DFT results

Calculations on trigonal NbSi5C6 (P3m1) with MACE-MPA-0 (machine-learned potential) (remark: doubtful: the cell is unstable against strain in DFT) yield a C44 of 103.5 GPa.

Calculations on tetragonal CdMg4O5 (I-4m2) with PET-OMat-S (machine-learned potential) yield a C44 of 59.19 GPa, a Poisson's ratio ν_H in the Hill approximation of 0.330, a polycrystalline P-wave velocity of 6.703 km s⁻¹, a polycrystalline transverse sound velocity of 3.379 km s⁻¹ and a Θ_D (elastic) of 478.1 K.

Calculations on cubic Li3Zn (Fm-3m) with DFT-PBE yield a C44 of 20.94 GPa and a Poisson's ratio ν_H in the Hill approximation of 0.336.

Calculations on LiMg2Ag (Fm-3m) with r2SCAN+D3(BJ) yield a C44 of 48.85 GPa, a Poisson's ratio ν_H in the Hill approximation of 0.250, a polycrystalline P-wave velocity of 4.938 km s⁻¹, a polycrystalline transverse sound velocity of 2.850 km s⁻¹ and a Θ_D (elastic) of 360.7 K.

With MACE-MPA-0 (machine-learned potential), we obtain for tetragonal Sr2HfTaO6 (P4/mmm) a C44 of 60.07 GPa.

Calculations on trigonal SnSiSSe3 (P3m1) with PET-MAD-S 1.6+D3(BJ) (machine-learned potential) yield a C44 of 9.43 GPa and a Poisson's ratio ν_H in the Hill approximation of 0.269.

Calculations on SnSi7 (I-42m) with PET-MAD-S 1.6 (machine-learned potential) yield a C44 of 59.72 GPa, a Poisson's ratio ν_H in the Hill approximation of 0.247, a hardness (Vickers, empirical estimate) of 7.279 GPa, a polycrystalline P-wave velocity of 6.906 km s⁻¹, a polycrystalline transverse sound velocity of 4.002 km s⁻¹ and a Θ_D (elastic) of 473.8 K.

Calculations on tetragonal Mn3CoPdNi (P4mm) with PET-OMat-S (machine-learned potential) yield a C44 of 94.80 GPa.

Calculations on tetragonal Cu6PbSb (P4/mmm) with MACE-MPA-0 (machine-learned potential) yield a C44 of 20.94 GPa.

Calculations on tetragonal TlGaTe2 (I4/mcm) with DFT-PBEsol yield a C44 of 18.59 GPa, a Poisson's ratio ν_H in the Hill approximation of 0.261, a polycrystalline P-wave velocity of 2.618 km s⁻¹, a polycrystalline transverse sound velocity of 1.490 km s⁻¹ and a Θ_D (elastic) of 159.6 K. When TlGaTe2 (I4/mcm) is measured, the Debye temperature is 155 K (TlSe type).

Calculations on tetragonal SrCaHf2O6 (P4/mmm) with MACE-MPA-0 (machine-learned potential) yield a C44 of 66.03 GPa, a Poisson's ratio ν_H in the Hill approximation of 0.274, a polycrystalline P-wave velocity of 6.444 km s⁻¹, a polycrystalline transverse sound velocity of 3.596 km s⁻¹ and a Θ_D (elastic) of 494.5 K.

With MACE-MPA-0 (machine-learned potential), we obtain for rhombohedral Mn2Ni4PbGa (R-3m) a C44 of 40.34 GPa, a Poisson's ratio ν_H in the Hill approximation of 0.372, a polycrystalline P-wave velocity of 4.324 km s⁻¹, a polycrystalline transverse sound velocity of 1.955 km s⁻¹ and a Θ_D (elastic) of 273.8 K.

Calculations on FeCo6Pt (P4/mmm) with EAM (force field) yield a C44 of 99.20 GPa, a Poisson's ratio ν_H in the Hill approximation of 0.369, a polycrystalline P-wave velocity of 4.714 km s⁻¹, a polycrystalline transverse sound velocity of 2.148 km s⁻¹ and a Θ_D (elastic) of 319.4 K.

Calculations on ZrWC2 (P4/mmm) (on the lattice of ZrTaC2) with PET-OMat-S (machine-learned potential) yield a C44 of 150.6 GPa, a Poisson's ratio ν_H in the Hill approximation of 0.230, a polycrystalline P-wave velocity of 6.622 km s⁻¹, a polycrystalline transverse sound velocity of 3.922 km s⁻¹ and a Θ_D (elastic) of 564.5 K.

With SevenNet-0 (machine-learned potential), we obtain for tetragonal SbVO4 (I-4m2) (remark: not the ground state) a C44 of 33.33 GPa, a Poisson's ratio ν_H in the Hill approximation of 0.345, a polycrystalline P-wave velocity of 6.301 km s⁻¹, a polycrystalline transverse sound velocity of 3.063 km s⁻¹ and a Θ_D (elastic) of 435.9 K.

With SevenNet-0 (machine-learned potential), we obtain for tetragonal YAlN2 (P4/mmm) a C44 of 104.3 GPa.

Calculations on rhombohedral Ta8C5 (R-3m) with SevenNet-0 (machine-learned potential) yield a C44 of 95.33 GPa.

With SevenNet-0 (machine-learned potential), we obtain for TaIrCo2 (P4/mmm) a C44 of 72.10 GPa, a Poisson's ratio ν_H in the Hill approximation of 0.377, a polycrystalline P-wave velocity of 4.461 km s⁻¹, a polycrystalline transverse sound velocity of 1.983 km s⁻¹ and a Θ_D (elastic) of 282.4 K.

Calculations on rock-salt TaC with DFT-PBEsol yield a C44 of 180.3 GPa, a Poisson's ratio ν_H in the Hill approximation of 0.230, a polycrystalline P-wave velocity of 6.664 km s⁻¹, a polycrystalline transverse sound velocity of 3.944 km s⁻¹ and a Θ_D (elastic) of 585.3 K. When TaC (Fm-3m) is measured, the C44 is 190 GPa (B1, single crystal, neutron data), the Poisson's ratio is 0.24 (298 K) and the Debye temperature is 616 K (calorimetric, per gram-atom basis, average or preferred value, low-temperature heat capacity).

With PET-OMAD-S (machine-learned potential), we obtain for tetragonal RbLiH2 (P4/mmm) a C44 of 10.28 GPa, a Poisson's ratio ν_H in the Hill approximation of 0.209, a polycrystalline P-wave velocity of 3.987 km s⁻¹, a polycrystalline transverse sound velocity of 2.419 km s⁻¹ and a Θ_D (elastic) of 298.7 K.

With PET-MAD-S 1.6 (machine-learned potential), we obtain for hexagonal NbSiC2 (P63mc) a C44 of 66.31 GPa.

With MACE-MPA-0 (machine-learned potential), we obtain for Ba2SbTaO6 (P4/mmm) a C44 of 41.71 GPa, a Poisson's ratio ν_H in the Hill approximation of 0.289, a polycrystalline P-wave velocity of 5.062 km s⁻¹, a polycrystalline transverse sound velocity of 2.757 km s⁻¹ and a Θ_D (elastic) of 366.2 K.

Calculations on trigonal Hg6SSe5 (P3m1) with DFT (r2SCAN) (remark: doubtful) yield a C44 of 11.10 GPa, a Poisson's ratio ν_H in the Hill approximation of 0.382, a polycrystalline P-wave velocity of 2.958 km s⁻¹, a polycrystalline transverse sound velocity of 1.291 km s⁻¹ and a Θ_D (elastic) of 141.3 K.

Calculations on rhombohedral GeSnSTe (R3m) with MACE-MPA-0 (machine-learned potential) yield a C44 of 15.86 GPa, a Poisson's ratio ν_H in the Hill approximation of 0.316, a polycrystalline P-wave velocity of 3.194 km s⁻¹, a polycrystalline transverse sound velocity of 1.655 km s⁻¹ and a Θ_D (elastic) of 182.9 K.

Calculations on RbLi2BaSe4 (I4mm) with PET-OMat-S (machine-learned potential) yield a C44 of 11.96 GPa.

With PET-OMat-S (machine-learned potential), we obtain for trigonal Au5Pd3Sn8 (P-3m1) a C44 of 28.08 GPa, a Poisson's ratio ν_H in the Hill approximation of 0.402, a polycrystalline P-wave velocity of 3.086 km s⁻¹, a polycrystalline transverse sound velocity of 1.248 km s⁻¹ and a Θ_D (elastic) of 148.9 K.

Calculations on Au with RPBE yield a C44 of 32.51 GPa, a Poisson's ratio ν_H in the Hill approximation of 0.422, a polycrystalline P-wave velocity of 2.902 km s⁻¹, a polycrystalline transverse sound velocity of 1.067 km s⁻¹ and a Θ_D (elastic) of 135.7 K. In experiments on Au (Fm-3m), the C44 is 42 GPa (cubic, single crystal, 296.5 K), the Poisson's ratio is 0.42 (fcc, as drawn), the longitudinal speed of sound is 3.24 km/s (approximate), the transverse speed of sound is 1.2 km/s (293 K, hard drawn) and the Debye temperature is 162 K (fcc).

Calculations on beta′-MgAg with DFT-PBEsol yield a C44 of 55.98 GPa, a Drude plasma energy ħω_p averaged over directions of 8.510 eV, an orientationally averaged ρλ figure of merit of 9.132 10⁻¹⁶ Ω m², a Poisson's ratio ν_H in the Hill approximation of 0.314, a polycrystalline P-wave velocity of 4.291 km s⁻¹ and a polycrystalline transverse sound velocity of 2.233 km s⁻¹. When it is measured, the C44 is 51.7 GPa (beta', single crystal, 77 K).

With PET-OMAD-S (machine-learned potential), we obtain for rhombohedral SnSi4C5 (R3m) a C44 of 118.4 GPa.

With rigid-ion Morse (force field), we obtain for tetragonal SrCaZr2O6 (P4mm) (remark: doubtful) a C44 of 65.51 GPa, a Poisson's ratio ν_H in the Hill approximation of 0.272, a polycrystalline P-wave velocity of 8.148 km s⁻¹, a polycrystalline transverse sound velocity of 4.558 km s⁻¹ and a Θ_D (elastic) of 623.8 K.

Calculations on tetragonal In2AlSb3 (I-4m2) with PET-OMat-S (machine-learned potential) yield a C44 of 27.58 GPa, a Poisson's ratio ν_H in the Hill approximation of 0.282, a hardness (Vickers, empirical estimate) of 3.059 GPa, a polycrystalline P-wave velocity of 3.648 km s⁻¹, a polycrystalline transverse sound velocity of 2.009 km s⁻¹ and a Θ_D (elastic) of 205.2 K.

Calculations on MgHgO2 (P3m1) with PET-OMat-S (machine-learned potential) yield a C44 of 25.57 GPa.